First-principles data

With HSE06 hybrid DFT, we obtain for the H-vacancy pair (H<sub>i</sub>–Vac<sub>N</sub>) in AlN (charge +1, spin 1/2, about C1 symmetry, nucleus: Al with 4 N at 1.88 to 1.90 Å, 3.02 Å from the atom with the most spin) (remark: this charge is never the stable one; the isotropic part lacks core polarization) a smallest-magnitude principal value of the ²⁷Al hyperfine tensor of 14.3 MHz, a principal ²⁷Al hyperfine coupling of second-largest magnitude of 14.4 MHz and a largest-magnitude principal value of the ²⁷Al hyperfine tensor of 17.6 MHz.
Calculations on Sb on Al's site in α-Al2O3 [R-3c] (charge +1, spin 1/2, about C3 symmetry, nucleus: Al with 6 O at 1.83 to 2.03 Å, 2.86 Å from the atom with the most spin) with HSE06 hybrid DFT (remark: this charge is never the stable one; the isotropic part lacks core polarization) yield a smallest-magnitude principal value of the ²⁷Al hyperfine tensor of -1.82 MHz, a principal ²⁷Al hyperfine coupling of second-largest magnitude of -2.85 MHz and a largest-magnitude principal value of the ²⁷Al hyperfine tensor of -2.85 MHz.